Calculated properties

Formula, Symmetry, experiment, Functional, Result
C40 tantalum disilicide, -, "density 9140 kg/m³, or 9.14 g/cm³ (C40)", DFT-r2SCAN, density 9.11 g/cm³; energy above competing phases -104 meV/atom; cohesive energy 6.22 eV/atom; states at Fermi level 0.31 per eV per atom
TiP2, C2/m, TiP2 (phase not stated): density 4.272 g/cm³ (X-ray), DFT-PBEsol, density 4.05 g/cm³; states at Fermi level 0.50 per eV per atom
LaTaN₂Se, P4mm, -, DFT-r2SCAN, density 7.46 g/cm³; energy above competing phases 144 meV/atom; cohesive energy 6.40 eV/atom
CaLa₃H₈, Pm3̄m, -, DFT-r2SCAN, density 4.38 g/cm³; energy above competing phases 18 meV/atom; cohesive energy 3.42 eV/atom; states at Fermi level 0.35 per eV per atom